compound; case; theory; remark; incorporation energy per In dopant from C-type In2O3, with monoclinic ZrO2 as by-product [eV per In]; vacuum-level step change ΔΔE_vac (doped minus undoped, dopant side minus opposite side) [eV]
a free-standing (100) film of 6 cation layers cut from polar orthorhombic (Pca21) ZrO2; polar axis c, 1×2 cell, bare, doped with 2 In for Zr and 1 O vacancy per 51 Å² cell, dopants in the second cation layer; r²SCAN on r²SCAN+rVV10 geometries; not checked against measurements; 0.720; 0.17